MAX-phase InZr2N was studied in rev-vdW-DF2, where its formation energy equals -1.21 eV per atom.

Within r²SCAN+D3(BJ)-ATM, NbNa7O6 in R3 is found to have a formation energy of -1.93 eV per atom.

Zn5Ca2O7 in R3m was studied in r2SCAN, where its formation energy equals -1.94 eV per atom.

V2Mo4C3 in P31m was studied in r2SCAN, where its formation energy equals -0.30 eV per atom.

Ca4SeSF4 in Cmmm was studied in HSE06, where its formation energy equals -3.25 eV per atom.

Within PET-OMat-S (machine-learned potential), Na2GeBr4 in Cmmm is found to have a formation energy of -1.28 eV per atom.

Within r²SCAN+D3(BJ), Ga2InPAs2 in Imm2 (remark: doubtful: it includes the strain energy of another functional's geometry) is found to have a formation energy of -0.41 eV per atom.

Within HSE06, CuCaSr2 in P4mm (remark: doubtful: it includes the strain energy of another functional's geometry) is found to have a formation energy of 0.05 eV per atom.